DFT results

When the Ca–vacancy complex ($\mathrm{Ca_{Al}}$–$\mathrm{V_{Al}}$) in α-Al$_2$O$_3$ (R-3c) (charge -3, spin 1/2, about C1 symmetry, nucleus: Ca with 6 O at 2.07 to 2.35 Å, part of the defect, 2.07 Å from the atom with the most spin) is calculated with DD-PBE0 on HSE06 geometries (remark: the isotropic part lacks core polarization), the ⁴³Ca Fermi contact coupling is -17.4 MHz and the anisotropic ⁴³Ca hyperfine constant b (A∥ = a + 2b) is -4.17 MHz.